cesium sodium hydride (Cs2NaH) (R-3m, #166) | r2SCAN+rVV10 | atomic volume: 48 Å³ per atom